Simulation summary

## ordered Hf$_{0.5}$Zr$_{0.5}$O$_{2}$ in Pc, monoclinic, S at the O position, O site, CN = 2 Hf + 1 Zr, ⟨d⟩ = 2.11 Å, M = 1 μB (q = +3) and 0 μB (q = +2), metastable geometry for q = +2
DD-r2SCAN results
remark: one charge is never the lowest (negative U); the carrier changes its orbital on the way; the host also self-traps holes; such barriers missed their lab check, and real ones can be far lower
Marcus barrier for hole capture in charge state +2: 0.01 eV